Formula, Symmetry, measured, Functional, Result
NiSrAs, P6̄m2, -, r²SCAN, incompressibility 75 GPa
Ni₃Li₅O₈, R3̄m, -, r²SCANh, mean atomic volume 7.9 Å³/atom
BeMn, Pm3̄m, -, r²SCAN, ρ 5.24 g/cm3; decomposition energy ΔEd (compound minus competing phases) 39 meV atom⁻¹; cohesive energy per atom 3.65 eV/atom; DOS at EF 0.31 per eV per atom
TiNi3-type Pd₃Th, -, -, r²SCAN, ρ 12.36 g/cm3; decomposition energy ΔEd (compound minus competing phases) -100 meV atom⁻¹; cohesive energy per atom 5.51 eV/atom; DOS at EF 0.22 per eV per atom
Tl₃SbS₄, I4̄3m, -, r²SCAN, formation enthalpy -0.37 eV/atom
BiAgS₂, P3₁21, "BiAgS2 (phase not stated): formation enthalpy = -118.6 kJ/mol (298 K, EMF)", PBE, formation enthalpy -0.25 eV/atom
TlYS2, R-3m, -, r²SCANh, computed band gap Eg 2.22 eV
Mn₂VSiB₄, Pmmm, -, PBE, ρ 5.71 g/cm3; decomposition energy ΔEd (compound minus competing phases) 60 meV atom⁻¹; cohesive energy per atom 5.84 eV/atom; DOS at EF 0.39 per eV per atom